First-principles data

ScZnGaAl (Pmmm); DFT-r2SCAN; quadrupole coupling size (Zn) 7.43 MHz; highest NQR line (Zn) 2.01 MHz; field gradient Vzz (Ga) 6.44 ×10²¹ V/m²; field gradient's asymmetry (Ga) 0.21; quadrupole coupling size (Ga) 26.6 MHz; highest NQR line (Ga) 13.4 MHz
triclinic silver lead thorium bromide (Ag2PbThBr8) (#2); r2SCAN+rVV10; quadrupole coupling size (Th) 1188 MHz; highest NQR line (Th) 326 MHz
monoclinic manganese vanadium sulfide (MnVS3) (#11); DFT-r2SCAN; quadrupole coupling size (V) 2.51 MHz; highest NQR line (V) 0.519 MHz
orthorhombic potassium europium zinc telluride (KEuZnTe3) (#63); r2SCAN+rVV10; quadrupole coupling size (Eu) 21.9 MHz; highest NQR line (Eu) 6.34 MHz; field gradient Vzz (Zn) -2.57 ×10²¹ V/m²; field gradient's asymmetry (Zn) 0.52; quadrupole coupling size (Zn) 7.58 MHz; highest NQR line (Zn) 2.17 MHz
trigonal Br3Cs3I6Sb2 (#164); r2SCAN+rVV10; quadrupole coupling size (I) 852 MHz; highest NQR line (I) 255 MHz; field gradient Vzz (Br) 27.7 ×10²¹ V/m²; field gradient's asymmetry (Br) 0.01; quadrupole coupling size (Br) 207 MHz; highest NQR line (Br) 103 MHz
tetragonal potassium silver manganese iodide (KAgMnI4) (#82); r2SCAN+U+rVV10; quadrupole coupling size (I) 300 MHz; highest NQR line (I) 81.2 MHz
tetragonal calcium palladium copper silicide (CaPdCuSi2) (#119); DFT-r2SCAN; quadrupole coupling size (Pd) 20.2 MHz; highest NQR line (Pd) 6.05 MHz; field gradient Vzz (Cu) 0.63 ×10²¹ V/m²; field gradient's asymmetry (Cu) 0.00; quadrupole coupling size (Cu) 3.36 MHz; highest NQR line (Cu) 1.68 MHz
RbCrOsO6 (P312); DFT-r2SCAN; quadrupole coupling size (Cr) 1.58 MHz; highest NQR line (Cr) 0.840 MHz; field gradient Vzz (O) 3.83 ×10²¹ V/m²; field gradient's asymmetry (O) 0.25; quadrupole coupling size (O) 2.37 MHz; highest NQR line (O) 0.703 MHz
LaRuRhGa2 (I-4m2); DFT-r2SCAN; quadrupole coupling size (Ru) 80.9 MHz; highest NQR line (Ru) 24.3 MHz; field gradient Vzz (Rh) 9.41 ×10²¹ V/m²; field gradient's asymmetry (Rh) 0.00; field gradient Vzz (Ga) -2.64 ×10²¹ V/m²; field gradient's asymmetry (Ga) 0.57
Y3Mg3PdCuAl (P-6); DFT-r2SCAN; quadrupole coupling size (Cu) 8.12 MHz; highest NQR line (Cu) 4.06 MHz; field gradient Vzz (Al) 1.29 ×10²¹ V/m²; field gradient's asymmetry (Al) 0.00; quadrupole coupling size (Al) 4.58 MHz; highest NQR line (Al) 1.37 MHz
O3-sodium cobalt oxide; r2SCAN+U; quadrupole coupling size (Co) 7.23 MHz; highest NQR line (Co) 1.55 MHz; field gradient Vzz (O) -3.07 ×10²¹ V/m²; field gradient's asymmetry (O) 0.00; quadrupole coupling size (O) 1.90 MHz; highest NQR line (O) 0.570 MHz
Hf4GeAs (P4/mcc); DFT-r2SCAN; quadrupole coupling size (Ge) 59.4 MHz; highest NQR line (Ge) 9.90 MHz; field gradient Vzz (As) 16.3 ×10²¹ V/m²; field gradient's asymmetry (As) 0.00; quadrupole coupling size (As) 122 MHz; highest NQR line (As) 61.1 MHz
tetragonal intermetallic Mg2HfPd3 (#123); DFT-r2SCAN; quadrupole coupling size (Hf) 211 MHz; highest NQR line (Hf) 45.1 MHz
monoclinic H2PSe2Tl (#12); r2SCAN+rVV10; quadrupole coupling size (H) 0.111 MHz; highest NQR line (H) 0.084 MHz
orthorhombic Cl9Nb2S4Tl5 (#71); r2SCAN+rVV10; quadrupole coupling size (S) 31.5 MHz; highest NQR line (S) 15.9 MHz
orthorhombic potassium scandium antimonide (K3ScSb2) (#72); r2SCAN+rVV10; quadrupole coupling size (Sb) 78.6 MHz; highest NQR line (Sb) 23.3 MHz